Computed values

Q: What does r2SCAN give for Y2Sc2Si3 [P-6m2, #187]?
A: The E_f is -0.47 eV per atom.

Q: What does PBE give for In2GaAlSe3S3 [P1]?
A: The E_f is -0.58 eV per atom.

Q: What does PET-MAD-S 1.6 (machine-learned potential) give for MgZnF4 [P-421m]?
A: The E_f is -3.24 eV per atom.

Task: estimate the PET-OMat-S (machine-learned potential) result for ZrNbN2 [P-6m2, #187].
Answer: E_f -1.41 eV per atom

Task: estimate the PBE result for MgCdZn2O4 [I4/mmm, #139].
Answer: E_f -1.63 eV per atom

Q: What does revPBE give for Cs2PbSnI6 [Pmc2_1, #26] (remark: doubtful: it includes the strain energy of another functional's geometry)?
A: The E_f is -0.95 eV per atom.

Q: What does PET-OMat-S (machine-learned potential) give for Nb2CoCuSn2 [P3m1, #156]?
A: The E_f is -0.05 eV per atom.

Task: estimate the r2SCAN result for MgCd4O5 [Cm] (remark: doubtful: it includes the strain energy of another functional's geometry).
Answer: E_f -1.51 eV per atom

Q: What does MACE-MPA-0 (machine-learned potential) give for Rb2KScH6 [Fm-3m]?
A: The E_f is -0.32 eV per atom.

As measured, ZnGeP2 (I-42d) has a formation enthalpy of -96.7 kJ/mol.
Q: What does SevenNet-l3i5 (machine-learned potential) give for chalcopyrite ZnGeP2 [I-42d]?
A: The E_f is -0.22 eV per atom.

Task: estimate the vdW-DF-cx result for Nb4CrN5 [I4/mmm, #139] (remark: not the ground state; doubtful: it includes the strain energy of another functional's geometry).
Answer: E_f -1.28 eV per atom

Task: estimate the LDA result for NaLiH4O2Cl2 [Cmcm, #63] (remark: doubtful: it includes the strain energy of another functional's geometry).
Answer: E_f -1.54 eV per atom

Q: What does PBE+D3(BJ) give for Hf3TiS8 [P2/m]?
A: The E_f is -1.62 eV per atom.

Q: What does PET-OMat-S+D3(BJ) (machine-learned potential) give for CsKAg2TiTe4 [Pma2]?
A: The E_f is -0.67 eV per atom.

Q: What does SevenNet-l3i5+D3(BJ) (machine-learned potential) give for CIPSe (CuInP2Se6) [P-31c, #163]?
A: The E_f is -0.20 eV per atom.

Q: What does PBE give for BaSrTi2O6 [Imm2]?
A: The E_f is -3.11 eV per atom.

Q: What does r2SCAN+rVV10 give for a sheet of AgBP2S6 [C2] (1 layer)?
A: The E_f is -0.20 eV per atom.

Task: estimate the vdW-DF-cx result for a free-standing 2D crystal of ZrTiSe4 [P2/m, #10] (1L nanosheet) (remark: doubtful: it includes the strain energy of another functional's geometry).
Answer: E_f -1.22 eV per atom

Q: What does PBEsol give for RuPdGe2 [P2_1, #4]?
A: The E_f is -0.38 eV per atom.

Task: estimate the r2SCAN result for Zr3Ta3Al2C4 [P-3m1].
Answer: E_f -0.80 eV per atom

Task: estimate the SCAN result for SnPbSi4Ge6 [Pm] (remark: doubtful: it includes the strain energy of another functional's geometry).
Answer: E_f 0.11 eV per atom

Q: What does PBE give for Sn4SiGe3O16 [Pmm2]?
A: The E_f is -1.68 eV per atom.

Task: estimate the rev-vdW-DF2 result for sudovikovite (platinum diselenide).
Answer: E_f -0.37 eV per atom

Q: What does SevenNet-0+D3(BJ) (machine-learned potential) give for a free-standing 2D crystal of BiSbTe3 [P2/m, #10] (1L nanosheet)?
A: The E_f is -0.11 eV per atom.

Task: estimate the PBE+D3(BJ) result for TaZrS4 [P2/m, #10].
Answer: E_f -1.38 eV per atom

Q: What does PBEsol give for MgZnAl4O8 [F-43m, #216]?
A: The E_f is -2.92 eV per atom.

Task: estimate the PBE result for Si3GeSn2 [Cm, #8].
Answer: E_f 0.11 eV per atom

As measured, CaO (Fm-3m) has a formation enthalpy of -151.9 kcal/mol (rock-salt, 298 K).
Task: estimate the PBE+D4 result for calcium oxide (CaO) (remark: doubtful: it includes the strain energy of another functional's geometry).
Answer: E_f -3.02 eV per atom

Task: estimate the RPBE result for Ca2TiNbO6 [P4/mmm, #123] (remark: doubtful: it includes the strain energy of another functional's geometry).
Answer: E_f -2.88 eV per atom

Measurements on CoSi (P213) find a formation enthalpy of -100 kJ/mol, or -0.52 eV/atom (298 K).
Q: What does MACE-MPA-0+D3(BJ) (machine-learned potential) give for FeSi-type cobalt monosilicide?
A: The E_f is -0.75 eV per atom.

Task: estimate the MACE-MPA-0 (machine-learned potential) result for Sc3Zr3FeTe2 [Amm2, #38].
Answer: E_f -0.59 eV per atom

Task: estimate the PET-MAD-S 1.6 (machine-learned potential) result for Zn4Se2STe [Pm, #6].
Answer: E_f -0.80 eV per atom